Simulation summary

PBEsol on HSE06 geometries gives interstitial calcium in diamond cubic silicon [Fd-3m] (charge 0, spin 1, about C3v symmetry, nucleus: Si with 4 Si at 2.35 to 2.36 Å, 5.97 Å from the atom with the most spin, mean of 6 alike) (remark: probably depends on the cell's size; the isotropic part lacks core polarization) an isotropic hyperfine interaction with the ²⁹Si nucleus of -11.0 MHz and an anisotropic part b of the silicon-29 hyperfine interaction (where A∥ = a + 2b) of -0.20 MHz.
DD-PBE0 on HSE06 geometries predicts that magnesium on the silicon site paired with vanadium on the silicon site in 4H-silicon carbide (4H polytype, charge -2, spin 1/2, on the quasi-cubic site of Si and the quasi-cubic site of Si, about C1 symmetry, nucleus: Si with 4 C at 1.86 to 1.89 Å, 3.07 Å from the atom with the most spin, mean of 2 alike) (remark: the isotropic part lacks core polarization) has an isotropic hyperfine interaction with the ²⁹Si nucleus of -35.3 MHz and an anisotropic part b of the silicon-29 hyperfine interaction (where A∥ = a + 2b) of -1.64 MHz.
DD-PBE0 on HSE06 geometries predicts that silver on the silicon site in zinc-blende Si0.5Ge0.5 [F-43m] (an ordered alloy, charge +1, spin 1, about Cs symmetry, nucleus: Si with 4 Ge at 2.38 to 2.40 Å, 6.21 Å from the atom with the most spin, mean of 2 alike) (remark: the isotropic part lacks core polarization) has an isotropic hyperfine interaction with the ²⁹Si nucleus of -2.55 MHz and an anisotropic part b of the silicon-29 hyperfine interaction (where A∥ = a + 2b) of -1.99 MHz.
r²SCAN on HSE06 geometries gives vanadium on the hafnium site in zircon-type hafnium silicate (charge -1, spin 1, about Cs symmetry, nucleus: Si with 4 O at 1.62 to 1.63 Å, 2.85 Å from the atom with the most spin) (remark: the isotropic part lacks core polarization) an isotropic hyperfine interaction with the ²⁹Si nucleus of -1.03 MHz and an anisotropic part b of the silicon-29 hyperfine interaction (where A∥ = a + 2b) of -0.67 MHz.
PBEsol on HSE06 geometries gives Si on Hf's site next to Zr on Hf's site in HfO2 [Pca21] (charge +1, spin 1/2, about C1 symmetry, nucleus: Si with 6 O at 1.78 to 1.87 Å, part of the defect, 1.78 Å from the atom with the most spin) (remark: the electron may be partly the host's own; the isotropic part lacks core polarization) an isotropic hyperfine interaction with the ²⁹Si nucleus of 26.4 MHz and an anisotropic part b of the silicon-29 hyperfine interaction (where A∥ = a + 2b) of -0.48 MHz.
hybrid DFT (HSE06) predicts that carbon on the nitrogen site paired with a silicon-on-nitrogen antisite in beta-silicon nitride (charge +1, spin 1/2, on the N site with 3 Si at a mean 1.73 Å and the N site with 3 Si at a mean 1.73 Å, about C1 symmetry, nucleus: Si with 3 N at 1.69 to 1.70 Å and 1 Si at 2.32 Å, 2.32 Å from the atom with the most spin) (remark: this charge is never the stable one; the isotropic part lacks core polarization) has an isotropic hyperfine interaction with the ²⁹Si nucleus of -97.5 MHz and an anisotropic part b of the silicon-29 hyperfine interaction (where A∥ = a + 2b) of -22.7 MHz.
DD-PBE0 on HSE06 geometries predicts that magnesium on the silicon site paired with interstitial potassium in quartz (silica) [P3221] (charge 0, spin 1/2, about C1 symmetry, nucleus: Si with 4 O at 1.59 to 1.66 Å, 3.65 Å from the atom with the most spin) (remark: HSE06, which gave the structure, may spread the hole too far; the isotropic part lacks core polarization) has an isotropic hyperfine interaction with the ²⁹Si nucleus of 4.58 MHz and an anisotropic part b of the silicon-29 hyperfine interaction (where A∥ = a + 2b) of -1.82 MHz.
DD-PBE0 on HSE06 geometries predicts that boron on the silicon site paired with carbon on the nitrogen site in sinoite (disilicon dinitride oxide) (charge -1, spin 1/2, about C1 symmetry, nucleus: Si with 1 O at 1.63 Å and 3 N at 1.70 to 1.74 Å, 4.2 Å from the atom with the most spin) (remark: the isotropic part lacks core polarization) has an isotropic hyperfine interaction with the ²⁹Si nucleus of -7.67 MHz and an anisotropic part b of the silicon-29 hyperfine interaction (where A∥ = a + 2b) of -0.67 MHz.
PBEsol on HSE06 geometries gives a vacancy on the oxygen sublattice paired with a vacancy on the oxygen sublattice in zircon (ZrSiO4) (charge -3, spin 1/2, about C1 symmetry, nucleus: Si with 4 O at 1.59 to 1.64 Å, 3.21 Å from the atom with the most spin) (remark: the isotropic part lacks core polarization) an isotropic hyperfine interaction with the ²⁹Si nucleus of -17.7 MHz and an anisotropic part b of the silicon-29 hyperfine interaction (where A∥ = a + 2b) of -1.18 MHz.